Calculated properties

InGaZnO₄ in the amorphous phase, In atom (bonded to 6 O; to 5 O without the defect; 3.95 Å from the defect) at an O vacancy (charge +2; the missing O was bonded to 1 In, 1 Ga and 1 Zn; nearest metals Ga at 2.1 Å, Zn at 2.1 Å, In at 2.5 Å, Ga at 3.0 Å and Zn at 3.4 Å)
functional: r2SCAN
remark: not checked against measurements; a learned potential made the glass; without the cell's charged background, about 0.2 eV higher per unit of positive charge; with the core hole its sign may differ
initial-state In 1s binding energy relative to the average for indium in the defect-free film: 0.07 eV
In 1s binding energy shift in the initial-state approximation, relative to the same atom without the defect: 0.46 eV